Calculated properties

tetragonal beta-Bi₂O₃, ion: O, by: vacancy, directions: 1; r²SCAN+rVV10 (on a learned potential's structures, which DFT didn't relax again where its forces were small, with any size correction from that potential's own relaxations) (remark: here with no correction for the supercell's size); O vacancy migration barrier along the lowest-energy path 0.54 eV
MgFe2O4 (R-3m), ion: O, by: vacancy, directions: 1; r²SCAN+U (on a learned potential's structures, which DFT didn't relax again where its forces were small, with any size correction from that potential's own relaxations); O vacancy migration barrier along the lowest-energy path 0.97 eV
LiUO₃Cl (Imma), ion: O, by: vacancy, directions: 1; r²SCAN+rVV10 (on a learned potential's structures, which DFT didn't relax again where its forces were small, with any size correction from that potential's own relaxations); O vacancy migration barrier along the lowest-energy path 0.13 eV
CuZn3B6O13 (Cm), ion: O, by: vacancy, directions: 1; r²SCAN+U (on a learned potential's structures, which DFT didn't relax again where its forces were small, with any size correction from that potential's own relaxations) (remark: here with no correction for the supercell's size); O vacancy migration barrier along the lowest-energy path 0.92 eV
MgZn₅Ti₁₂O₃₀ (P1); r²SCAN (on a learned potential's structures, which DFT didn't relax again where its forces were small, with any size correction from that potential's own relaxations) (remark: here with no correction for the supercell's size); O vacancy migration barrier along the lowest-energy path 0.39 eV
Pb2ThO4 (I4/mmm), ion: O, by: vacancy, directions: 1; r²SCAN+rVV10 (on a learned potential's structures, which DFT didn't relax again where its forces were small, with any size correction from that potential's own relaxations); O vacancy migration barrier along the lowest-energy path 0.40 eV
copper metaborate CuB₂O₄, ion: O, by: vacancy, directions: 1; r²SCAN+U (on a learned potential's structures, which DFT didn't relax again where its forces were small, with any size correction from that potential's own relaxations); O vacancy migration barrier along the lowest-energy path 1.29 eV
SeO2 (P42/mbc), ion: O, by: vacancy, directions: 1; r²SCAN+rVV10 (on a learned potential's structures, which DFT didn't relax again where its forces were small, with any size correction from that potential's own relaxations); O vacancy migration barrier along the lowest-energy path 0.61 eV